Computed values

With HSE06 hybrid DFT, we obtain for V_O near the SiO2/Si(111) interface (2-coordinated site (all Si) in amorphous SiO2, 0.6 Å away from interface 1) (remark: one site in one model; one charge is only metastable; this method missed its lab check; includes rebonding) a vertical level above valence band of Si (charge +1 to 0) of 0.81 eV, a relaxation energy after the vertical transition (charge +1 to 0) of 1.69 eV and a mass-weighted displacement ΔQ between the charge states (+1/0) of 10.2 amu^½ Å. With HSE06 hybrid DFT, we obtain for interstitial H near the interfaces of the Si(110)/SiO2/HfO2 stack (1.2 Å into the Si from interface 1, the upper (110) face of Si against SiO2, bonded to 1 O at charge +1, bonded to 1 Si at charge -1) (remark: one site in one model; a metastable level; its depth differs with its charge; this method missed its lab check; includes rebonding) a vertical level above valence band of Si (charge 0 to +1) of 0.53 eV, a relaxation energy after the vertical transition (charge 0 to +1) of 0.39 eV and a mass-weighted displacement ΔQ between the charge states (+1/0) of 7.0 amu^½ Å.